Simulation summary

| Formula | Case | Theory | Remark | Result |
|---|---|---|---|---|
| amorphous In-Zn oxide (In:Zn = 5:1) | hydroxyl's O at interstitial H (charge +1) | DFT (r2SCAN) | such values missed their lab check; a learned potential made the glass; some sites include a lasting rearrangement of the glass | 28-site mean of the magnitude of C_Q = eQV_zz/h for O-17 4.96 MHz; ¹⁷O NMR quadrupolar coupling magnitude abs(C_Q), lowest of 28 sites 2.82 MHz; unsigned ¹⁷O QCC (C_Q), max. over 28 sites 6.77 MHz; SD (1σ) of abs(C_Q) for ¹⁷O over 28 sites 1.01 MHz; mean abs(C_Q) of ¹⁷O bonded to 2 In and 1 Zn (6 sites) 5.01 MHz; average of abs(C_Q) for oxygen-17 over the 17 sites where it is bound to 3 In 4.86 MHz |
| a single Ni adatom on Rh(111) under 3% of biaxial tension | - | transition-state theory on PBEsol | not checked against measurements | k_hop per path along the easiest direction (T = 25 °C) 6.7e+08 s⁻¹; k_hop per path along the easiest direction (T = 100 °C) 3.7e+09 s⁻¹; k_hop per path along the easiest direction (T = 250 °C) 2.7e+10 s⁻¹; k_hop per path along the easiest direction (T = 400 °C) 7.9e+10 s⁻¹ |
| amorphous oxide with a metal composition of In:Ga:Zn = 4:1:1 | O atom (bonded to 3 In and 1 Zn at 2.10 to 2.23 Å), quenched structure 5, no defects | DFT (r2SCAN) | such values missed their lab check; a learned potential made the glass | ¹⁷O quadrupolar coupling constant C_Q -2.72 MHz; electric-field-gradient (EFG) asymmetry η 0.23 |
| gaseous Sn(CH2SiMe3)Cl3 | name: trichloro(trimethylsilylmethyl)tin | binary-encounter-Bethe (BEB) theory on Hartree-Fock orbitals with an ωB97M-V threshold | this method missed its lab check | maximum of the total ionization cross section σ_ion(E) for electron collisions 25.9 Å² |